DFT results

Mn2Pd7Au3 [Fmmm], (111) surface
functional: r2SCAN
work function: 4.80 eV

kappa-Hf9Mo4B
functional: r2SCAN
formation energy: -0.20 eV/atom

Mg16TeS15 [I-43m]
functional: r2SCAN
Debye mean of the sound speeds: 3.36 km/s
highest sound speed in any direction: 6.68 km/s
lowest sound speed in any direction: 2.24 km/s
acoustic impedance of a polycrystal: 13.8 MRayl
least lattice thermal conductivity at 300 K by Cahill's model: 0.75 W/(m K)

SrV10O15 [Cmce]
functional: r2SCAN+U
density: 5.00 g/cm³
energy above competing phases: -19 meV/atom

Ca4TiN4 [P-1], neutral N vacancy
functional: r2SCAN
change of the net moment by a vacancy: 1 μB

Sr6CaHf(BO3)6 [R-3], O_i center
functional: r2SCAN
binding energy of one added O atom: -1.19 eV
volume that one added O atom takes up: 13.4 Å³
change of the cell's net moment with one O atom added: 0.00 μB

HfTa3C2 [P-3m1]
functional: r2SCAN
volume: 14.4 Å³/atom

Ba3AlO5 (110) surface [I4/mcm]
functional: r2SCAN
surface energy: 0.71 J/m2